At the DD-r2SCAN level, Al(Zn)–F(i) in InGaZnO4 in #10 (cation-ordered supercell, global-minimum configuration found per charge state) (remark: not checked against measurements) shows a lowest principal value of the force dipole tensor at defect charge q = 0 (positive when it dilates the crystal) of -0.7 eV, a second-largest principal component of the elastic dipole tensor for charge state 0 (positive if the defect expands the lattice) of 10.5 eV and a largest eigenvalue of the defect force-dipole tensor at charge 0 (positive when the defect expands the lattice) of 11.5 eV.
At the DFT-r2SCAN level, S on O's site in MgO in Fm-3m (in its lowest form at each charge) (remark: not checked against measurements) shows a lowest principal value of the force dipole tensor at defect charge q = +2, Fermi level at the top of the valence band (positive when it dilates the crystal) of 12.2 eV, an intermediate principal value of the force dipole tensor (elastic dipole, positive for dilation of the crystal) in the +2 charge state, E_F at the valence band top of 21.3 eV and a most positive principal value of the elastic dipole tensor for charge state +2, Fermi level pinned at the VBM (positive for an expansive defect) of 33.4 eV.
At the DFT-HSE06 level, Ir(i) in c-Si (global-minimum configuration found for each charge state) (remark: the spin is unsure) shows a lowest principal value of the force dipole tensor at defect charge q = +1, Fermi level at the top of the valence band (positive when it dilates the crystal) of 3.7 eV, an intermediate principal value of the force dipole tensor (elastic dipole, positive for dilation of the crystal) in the +1 charge state, E_F at the valence band top of 6.9 eV and a most positive principal value of the elastic dipole tensor for charge state +1, Fermi level pinned at the VBM (positive for an expansive defect) of 14.4 eV.
At the DFT-HSE06 level, Al(C) in diamond (C) (global-minimum configuration found for each charge state) shows a lowest principal value of the force dipole tensor at defect charge q = 0 (positive when it dilates the crystal) of 23.7 eV, a second-largest principal component of the elastic dipole tensor for charge state 0 (positive if the defect expands the lattice) of 32.4 eV and a largest eigenvalue of the defect force-dipole tensor at charge 0 (positive when the defect expands the lattice) of 32.4 eV.